Simulation summary

When an O atom (neighbours Zn at 1.86 Å (which has 3 O), Ga at 1.92 Å (4 O), Zn at 2.14 Å (5 O), In at 2.27 Å (5 O); 3.47 Å from the defect) at an O vacancy (charge +2; the missing O was bonded to 1 In and 2 Zn; nearest metals Zn at 2.6 Å, Zn at 2.7 Å, In at 3.1 Å, Zn at 3.5 Å and Ga at 3.6 Å) in a-InGaZnO4 (cooling rate 270 K/ps) (broadening width 1 eV, energies corrected to reproduce the experimental peak in ZnO) is calculated with r2SCAN with half a core hole (remark: such values missed their lab check; a learned potential made the glass; includes a lasting rearrangement of the glass), the O K-edge XAS peak position (5th of 5 peaks) is 546.0 eV.